fcc Cu(100) with an ordered adlayer of one O atom per two primitive surface cells, c(2×2) pattern, 13 Å² surface cell
functional: r2SCAN + Boltzmann transport
remark: this method missed its lab check; the layer's order was imposed
surface diffuseness 1 − p (0 = fully specular): 0.099
Δρ·d per surface, thick-film limit: 1.13 μΩ cm nm